DFT results

P on Si's site with added H near the interface of Si2N2O on Si(001), 3.5 Å into the Si from interface 1 by HSE06 hybrid DFT (remark: one site in one model) → net spin magnetic moment in charge state +2 0.00 Bohr magnetons
oxygen vacancy near the a-La2O3/a-SiO2 interface, d = 4.4 Å from interface 1 into a-SiO2, local coordination 2 × Si by HSE06 hybrid DFT (remark: one site in one model) → net spin magnetic moment in charge state +2 0.00 Bohr magnetons, minimum Si–Si distance across the vacancy (q = +2) 4.34 angstrom
a C vacancy with 2 N in place of 2 Si beside it near the interface of SiO2 on the polar faces of 4H-SiC, 3.8 Å into the 4H-SiC from interface 1, the Si face, (0001), of 4H-SiC against SiO2 by HSE06 hybrid DFT (remark: one site in one model) → net spin magnetic moment in charge state +4 0.00 Bohr magnetons
Si_Ga substitutional defect near the SiO2/GaN interface, polar-face model, 3.3 Å into GaN from interface 1, Ga-polarity (0001) face of GaN touching SiO2, 4 bonds to N by HSE06 hybrid DFT (remark: one site in one model) → net spin magnetic moment in charge state 0 1 Bohr magnetons, shortest bond length of the Si atom, to N, charge state 0 1.771 angstrom, IAO charge of the Si atom, charge state 0 1.42 e, peak single-atom spin from Hirshfeld population analysis, on Ga, in the 0 charge state 0.52 Bohr magnetons